{"compound": "4H-SiC", "space_group": "P63mc", "system": "Al on Si's site next to Sc on Si's site, 4H polytype, charge -1, spin 1/2, on the hexagonal site of Si and the quasi-cubic site of Si, about Cs symmetry, nucleus: C with 2 Si at 1.83 Å, 1 Al at 1.99 Å and 1 Sc at 2.14 Å, with the most spin", "method": "PBEsol on HSE06 geometries", "isotropic HFCC for ¹³C [MHz]": 37.1, "dipolar ¹³C hyperfine coupling constant T (A∥ = a_iso + 2T) [MHz]": 40.8, "∫(ρ↑ − ρ↓) dV over the atom's Voronoi cell [electrons]": 0.437}
{"compound": "cubic diamond (carbon)", "system": "substitutional Ni dopant (Ni_C), charge 0, spin 1, about C3v symmetry, nucleus: C with 3 C at 1.49 to 1.52 Å and 1 Ni at 1.76 Å, 1.76 Å from the atom with the most spin, mean of 3 alike", "method": "r²SCAN on HSE06 geometries", "remark": "in a test radical the isotropic part was over 25% off the all-electron value", "isotropic HFCC for ¹³C [MHz]": 28.0, "dipolar ¹³C hyperfine coupling constant T (A∥ = a_iso + 2T) [MHz]": 17.2}